Calculated properties

| compound | symmetry | case | method | ΔE<sub>f</sub> [eV] |
|---|---|---|---|---|
| BeCs<sub>2</sub>O<sub>2</sub> | No. 12 | neutral hydrogen interstitial, pure-element reservoirs, 30-atom supercell | MACE-MPA-0+D3(BJ) (machine-learned potential) | -0.22 |